zinc-blende GaSb, substitutional oxygen impurity at the antimony site, charge -1, O relaxed off the site, no free-carrier scattering, 1e20 defects/cm³ / r²SCAN + T-matrix and Boltzmann transport (remark: this method missed its lab check on dopants that give free carriers; the defect's scattering is probably a little low) / mean phonon-defect scattering rate at 0.5 THz (force-constant perturbation only) 0.40 ns⁻¹ / mean phonon-defect scattering rate at 1 THz (force-constant perturbation only) 12 ns⁻¹ / mean phonon-defect scattering rate at 1.5 THz (force-constant perturbation only) 74 ns⁻¹ / mean phonon-defect scattering rate at 2 THz (force-constant perturbation only) 110 ns⁻¹ / mean phonon-defect scattering rate at 3 THz (force-constant perturbation only) 84 ns⁻¹
α-cristobalite SiO₂(101) surface with 4.9 single silanol groups per nm², band of the Si-O stretch of OH bonded to Hf and Si (one mode per cell) at the reacting site after the step Hf-O-H* + SiH(NMe2)3 → Hf-O-SiH(NMe2)2* + HNMe2 (earlier: HfCl4 binds at O-H and loses Cl as HCl, then H2O replaces the grafted group's Cl with OH, releasing HCl (three times)), 1.6 nm² cell / DFT (PBEsol) (remark: not checked against measurements; the product may have lower forms) / per-cell infrared absorption intensity for light polarized normal to the surface 46 km/mol
bare Ru(0001), band of the symmetric N-C stretch of CH3 bonded to N (one mode per cell) at the reacting site before the step SiMe3* → SiMe2* + Me* (earlier: SiMe3(NMe2) dissociates at its bond to NMe2), 1.0 nm² cell / rev-vdW-DF2 (remark: such values missed their lab check in r2SCAN+rVV10) / harmonic wavenumber 902 1/cm
baddeleyite-type HfO₂, substitutional nitrogen impurity at the oxygen site next to a substitutional tin impurity at the hafnium site, charge 0, spin 1/2, on the O site with 3 Hf at a mean 2.08 Å, about C1 symmetry, nucleus: O with 4 Hf at 2.13 to 2.25 Å, 2.98 Å from the atom with the most spin / HSE06 hybrid DFT (remark: this charge is never the stable one) / ¹⁷O HFC principal value Aii (lowest in magnitude) -2.37 MHz / ¹⁷O HFC principal value Aii (second largest in magnitude) -2.42 MHz / largest-magnitude principal value of the ¹⁷O hyperfine tensor -9.15 MHz / core-polarisation term of the isotropic ¹⁷O HFCC 1.58 MHz
surface-hydroxylated anatase TiO₂(001) (4.7 OH_t/nm²), C atom (bonded to 2 H, C and S) of intact adsorbed HexSH, coverage 0.78 per nm² / r²SCAN ΔSCF on r²SCAN+rVV10 geometries (remark: its lab check passed, but had no case like this; the real surface's full reconstruction is left out) / C 1s BE (vs. E_vac of the adsorbate-free surface, one-point calibration to experiment) 290.91 eV
the reaction CNH* → CN* + H* on Si/Ti-terminated Ti5Si3(0001) / RPBE//rev-vdW-DF2 (remark: not checked against measurements; the program warned about an electronic state; an adsorbed atom has sunk below the surface) / ΔrE for separately adsorbed species -1.24 eV
aqueous conversion of [Ga(C7H4O3)(H2O)4]⁺ (octahedral, singlet, ligand bound by 1 carboxyl O and 1 phenolic O) to [Ga(C7H5O3)(OH)(H2O)2]⁺ (trigonal bipyramidal, singlet, ligand bound by 1 carboxyl O and 1 phenolic O, protonated at carboxyl O), balanced by liquid water; ligand, in any protonation state: salicylate / LC-ωPBE-D3(BJ)/SMD//B3LYP-D4 with no outer waters (remark: not checked against measurements) / ΔG⦵ at 25 °C 12.2 kJ mol⁻¹
5-coordinated surface site of ScF₃ (100), ligand transfer F* + SiCl4 → Cl* + SiFCl3, which hands Cl to a top Sc atom (originally bonded to 5 F), 1.62 nm² cell / r²SCAN+rVV10 / length of the newly formed Cl-Sc bond in the product 2.66 Å